DFT results

With HSE06 on r2SCAN geometries, we obtain for an In atom (bonded to 5 O; 3.61 Å from the defect) at interstitial H (charge -1; as H on metal; nearest metals In at 1.8 Å, Ga at 2.8 Å, In at 3.1 Å, In at 3.1 Å and Zn at 3.2 Å) in amorphous InGaZnO4 of low density (4.75 g/cm³) (remark: such values missed their lab check, which had only other elements; a learned potential made the glass; usually not the lowest form at this charge) a quadrupole coupling C_Q of ¹¹⁵In of 264 MHz.